| compound | case | functional | remark | result |
|---|---|---|---|---|
| amorphous Ga-Zn oxide (Ga:Zn = 5:1) | Ga atom (bonded to 4 O; 3.44 Å from the defect) at interstitial H (charge -1; as a hydroxyl; nearest metals Ga at 2.4 Å, Ga at 2.5 Å, Ga at 2.6 Å, Ga at 3.1 Å and Ga at 3.2 Å) | LAK on r²SCAN geometries | such values missed their lab check; a learned potential made the glass; metals trap two of the electrons; includes a lasting rearrangement of the glass | ⁷¹Ga quadrupole coupling constant (C_Q) -10.5 MHz |
| amorphous gallium-zinc oxide (2:1 Ga:Zn) | Ga atom (bonded to 5 O at 1.87 to 2.03 Å), non-defective cell, melt-quench realization 8 | LAK on r²SCAN geometries | such values missed their lab check; a learned potential made the glass | ⁷¹Ga quadrupole coupling constant (C_Q) -9.8 MHz |
| amorphous indium-gallium oxide (1:5 In:Ga) | Ga atom (bonded to 5 O; 3.48 Å from the defect) at interstitial H (charge -1; as H on metal; nearest metals Ga at 1.6 Å, In at 2.1 Å, Ga at 3.0 Å, Ga at 3.0 Å and Ga at 3.3 Å) | LAK on r²SCAN geometries | such values missed their lab check; a learned potential made the glass; usually not the lowest form at this charge | ⁷¹Ga quadrupole coupling constant (C_Q) -15.5 MHz |
| amorphous indium-gallium oxide (1:2 In:Ga) | Ga atom (neighbours O at 1.82, 1.95, 2.05 and 2.18 Å; H at 1.54 Å; nearest metal Ga at 2.74 Å; 1.54 Å from the defect) at an O vacancy holding one H (charge -1; as H on metal; the missing O was bonded to 1 In and 2 Ga; nearest metals Ga at 1.5 Å, In at 1.6 Å, Ga at 2.3 Å, Ga at 3.3 Å and In at 3.4 Å) | HSE06 on r²SCAN geometries | such values missed their lab check; a learned potential made the glass; metals trap two of the electrons, and in HSE06 such forms are almost never as stable as charge +1 | ⁷¹Ga quadrupole coupling constant (C_Q) -34.2 MHz; EFG tensor asymmetry 0.43 |
| amorphous Ga-Zn oxide (Ga:Zn = 1:1) | Ga atom (bonded to 4 O at 1.81 to 1.87 Å), defect-free, quenched sample 4 | r²SCAN with semicore states | such values missed their lab check; a learned potential made the glass | ⁷¹Ga quadrupole coupling constant (C_Q) 7.5 MHz |
| amorphous Ga2O3 | Ga atom (with a share of the trapped electrons; neighbours O at 1.85, 1.89 and 1.92 Å; nearest metal Ga at 2.41 Å; 5.18 Å from the defect) at interstitial H (charge -1; as a hydroxyl; nearest metals Ga at 2.4 Å, Ga at 2.6 Å, Ga at 2.8 Å, Ga at 2.8 Å and Ga at 2.9 Å) | r2SCAN | such values missed their lab check; a learned potential made the glass; metals trap two of the electrons | ⁷¹Ga quadrupole coupling constant (C_Q) -21.6 MHz; EFG tensor asymmetry 0.79 |
| amorphous In-Ga-Zn oxide (In:Ga:Zn = 1:4:1) | Ga atom (bonded to 4 O; 2.48 Å from the defect) at interstitial H (charge -1; as a hydroxyl; nearest metals Ga at 2.3 Å, Ga at 2.5 Å, Ga at 2.5 Å, Ga at 2.9 Å and In at 3.3 Å) | HSE06 on r²SCAN geometries | such values missed their lab check; a learned potential made the glass; metals trap two of the electrons, and in HSE06 such forms are almost never as stable as charge +1; includes a lasting rearrangement of the glass | ⁷¹Ga quadrupole coupling constant (C_Q) -11.9 MHz |